Computed values

AMSET (on r2SCAN's bands) run on Ba3Si2As4 (C2/c) finished: electron mobility μn in the solar cell = 31.0 cm² V⁻¹ s⁻¹, hole mobility μp in the solar cell = 3.9 cm² V⁻¹ s⁻¹
r2SCAN+rVV10 run on cesium telluride CsTe4 (P21/c) finished: elastic shear modulus = 8 GPa, modulus of elasticity = 20 GPa
r²SCAN run on strontium bismuth oxide Sr3Bi2O6 (I4/mmm) finished: volume per atom = 17.9 Å³ per atom
r²SCAN run on Nb5H4 (I4/m) finished: magnetic moment = 0.00 μB per atom
G₀W₀@HSE06 run on Cu3SiO4 (I-42m) finished: smallest direct QP gap between same-spin bands from one-shot GW on HSE06 = 1.48 eV, spin splitting of the conduction band edge (HSE06+G0W0) = 0.00 eV, HSE06+G0W0 band gap = 1.44 eV, exchange splitting of the valence band maximum from G0W0 on top of HSE06 = 0.00 eV
OFR2 run on SrAuAl6 intermetallic (P4/mmm) finished: magnetic moment = 0.00 μB per atom
r²SCAN run on TiRe2 (I4/mmm) finished: bulk modulus B = 288 GPa
diffusion Monte Carlo on cohesion (with LDA's fixed nodes, against r2SCAN) run on orthorhombic BeSiN2 (Pna21) finished: change in cohesive energy on going from DFT to diffusion QMC = -0.05 eV atom⁻¹
r²SCAN run on Mn5Ga intermetallic (Cmmm) finished: magnetization μ_0M (r2SCAN) = 0.00 T
r²SCAN run on Hf6TcFe5 (Immm), (110) surface, no spin finished: WF = 3.69 eV
r²SCAN run on rubidium copper sulfide RbCu2S3 (Cmcm) finished: elastic shear modulus = 13 GPa, modulus of elasticity = 35 GPa
r²SCAN run on C40 TaSi2(10-12) surface finished: WF = 4.87 eV; vs experimental value: TaSi2 (P6222): work function = 4.71 eV (298 K)